With DFT (PBEsol), we obtain for the (11-20) face of CdMgS2 (space group R3m) (6.1 Å film) a calculated lowest direct band-gap energy E_dir of 2.338 eV.